We ran r2SCAN+U+rVV10 on MoCl5 (P-1) and found that its average Bader volume per Mo atom is 11.5 Å3 and its average Bader volume per Cl atom is 27.6 Å3. When MnNpO₅Pb (P1̄) is calculated with r2SCAN+U, the average Bader volume per Pb atom is 24.0 Å3, the average Bader volume per Mn atom is 12.2 Å3, the average Bader volume per Np atom is 14.1 Å3 and the average Bader volume per O atom is 15.1 Å3. When TiVCo (Amm2) is calculated with r²SCAN, the average Bader volume per Ti atom is 10.8 Å3, the average Bader volume per V atom is 13.4 Å3 and the average Bader volume per Co atom is 15.5 Å3. We ran r²SCAN on CrRh (Pmma) and found that its average Bader volume per Cr atom is 10.2 Å3 and its average Bader volume per Rh atom is 16.7 Å3. We ran r2SCAN+U+rVV10 on VOBr2 (Immm) and found that its average Bader volume per V atom is 8.5 Å3, its average Bader volume per O atom is 13.5 Å3 and its average Bader volume per Br atom is 30.7 Å3. We ran r²SCAN on Ca₂Ga₂Zn (C2/m) and found that its average Bader volume per Ca atom is 15.3 Å3, its average Bader volume per Zn atom is 22.5 Å3 and its average Bader volume per Ga atom is 30.7 Å3. We ran r²SCAN on Tm2Ni21B6 (Fm-3m) and found that its average Bader volume per Tm atom is 12.6 Å3, its average Bader volume per Ni atom is 10.7 Å3 and its average Bader volume per B atom is 7.3 Å3. We ran r²SCAN on AlGeLa (P6₃/mmc) and found that its average Bader volume per La atom is 24.3 Å3, its average Bader volume per Al atom is 14.3 Å3 and its average Bader volume per Ge atom is 32.5 Å3. We ran r²SCAN on Rb4PbPa3O12 (Im-3m) and found that its average Bader volume per Rb atom is 22.5 Å3, its average Bader volume per Pb atom is 14.5 Å3, its average Bader volume per Pa atom is 15.4 Å3 and its average Bader volume per O atom is 15.0 Å3. When Br₈CaK₃Rb₃ (R3̄m) is calculated with r2SCAN+rVV10, the average Bader volume per Rb atom is 29.0 Å3, the average Bader volume per K atom is 22.2 Å3, the average Bader volume per Ca atom is 13.9 Å3 and the average Bader volume per Br atom is 45.5 Å3. When Ag₂HO₄P (P3₁12) is calculated with r²SCAN, the average Bader volume per Ag atom is 19.2 Å3, the average Bader volume per H atom is 1.1 Å3, the average Bader volume per P atom is 2.9 Å3 and the average Bader volume per O atom is 14.3 Å3. We ran r²SCAN on hcp Ag (P6₃/mmc) and found that its average Bader volume per Ag atom is 17.3 Å3. We ran r²SCAN on O₅PPt (C2/c) and found that its average Bader volume per Pt atom is 11.7 Å3, its average Bader volume per P atom is 2.8 Å3 and its average Bader volume per O atom is 13.1 Å3. We ran r²SCAN on Sr2GaSbO6 (Fm-3m) and found that its average Bader volume per Sr atom is 15.7 Å3, its average Bader volume per Ga atom is 6.6 Å3, its average Bader volume per Sb atom is 8.3 Å3 and its average Bader volume per O atom is 12.6 Å3. When Ce₂DyK₃Se₆ (C2/m) is calculated with r2SCAN+rVV10, the average Bader volume per K atom is 21.5 Å3, the average Bader volume per Ce atom is 21.4 Å3, the average Bader volume per Dy atom is 16.8 Å3 and the average Bader volume per Se atom is 39.7 Å3. We ran r²SCAN on C₃OsSc₃ (Cmcm) and found that its average Bader volume per Sc atom is 10.0 Å3, its average Bader volume per Os atom is 22.2 Å3 and its average Bader volume per C atom is 14.3 Å3.